formula & symmetry & functional & computed band gap with SOC [eV] \\
\hline
K4Ac3NpTe8 & No. 166 & r²SCAN+rVV10 & 1.18 \\
ThAu & No. 63 & DFT (r2SCAN) & 0.00 \\
CaAc2IrO6 & No. 14 & DFT (r2SCAN) & 0.30 \\
Ba5Si2Sb & No. 140 & DFT (r2SCAN) & 0.00 \\